First-principles data

Crystal, Space group, Case, Theory, Remark, "σ_ideal (uniaxial strain, first true-stress peak) [GPa]", ε_eng at peak tensile stress [%]
Ru (ruthenium metal), Fm-3m, "uniaxial deformation normal to the (111) planes, Poisson effect suppressed", RPBE, not checked against measurements; in r2SCAN an instability sets in before the peak, 47.7, 18
GaSb (gallium antimonide), F-43m, "uniaxial deformation normal to the (110) planes, Poisson effect suppressed", DFT (PBEsol), not checked against measurements, 10.8, 27